Task: estimate the PBEsol result for Y6TaNbO14 (space group #12) (remark: doubtful).
Answer: conduction-band effective mass 2.64 m₀

Q: What does WC give for Ga2AlInO6 (space group #8)?
A: The conduction-band effective mass is 0.23 m₀.

Q: What does PBE give for GaAlTeO6 (space group #113)?
A: The conduction-band effective mass is 0.28 m₀.

Q: What does PBE give for PbSbAsO6 (space group P312)?
A: The conduction-band effective mass is 0.36 m₀.